LAK on r2SCAN geometries gives hexagonal GaN (P63mc) with Se substituting for 2.78% of the N atoms (1.2×10²¹ cm⁻³) (periodically repeated neutral dopants, lattice constants fixed at the undoped r2SCAN values, no SOC) (remark: the same calculation in HSE06 missed its lab check) a Fermi level position above the VBM of 3.956 eV, a shift of the absorption edge to higher energy of 1.441 eV, an optical m* for n-type carriers of 0.467 m_e and an unscreened plasma energy ħω_p of 1.90 eV.
HSE06-D3(BJ)//r2SCAN+rVV10 predicts that the reaction GeH4(g) → GeH3* + H* (dissociative adsorption) at neighbouring atoms of two dimers in one row (bare Si and bare Si) on clean Si(001)-2×1 (2.36 nm² cell) (remark: r2SCAN+rVV10 missed its lab check on barriers) has an activation barrier from the adsorbed state of 0.39 eV and a transition-state energy relative to the separated reactants of -0.14 eV.